tetragonal ordered In0.6Al0.4P (I-4m2) was studied in rVV10, where its formation energy equals -0.4 eV/atom.

Within PBEsol, monoclinic Ga2Ge2O7 (C2/m) is found to have a formation energy of -1.7 eV/atom.

CdHgZn2TeSe3 (Cm) was studied in r2SCAN, where its formation energy equals -0.6 eV/atom.

monoclinic In2Al2N3As (Cm) was studied in PET-MAD-S 1.6 (machine-learned potential), where its formation energy equals -0.5 eV/atom.

Within r2SCAN+SOC, trigonal InGa5P3As3 (P3m1) (remark: doubtful: it includes the strain energy of another functional's geometry) is found to have a formation energy of -0.4 eV/atom.

Within r2SCAN, monoclinic Ge3SSe2 (C2/m) is found to have a formation energy of -0.1 eV/atom.

monoclinic Cd4Zn2Se3STe2 (C2) was studied in PBEsol+D3(BJ) (remark: doubtful: it includes the strain energy of another functional's geometry), where its formation energy equals -0.4 eV/atom.

tetragonal Cr3MnIn2 (P4mm) was studied in MACE-MPA-0 (machine-learned potential), where its formation energy equals 0.2 eV/atom.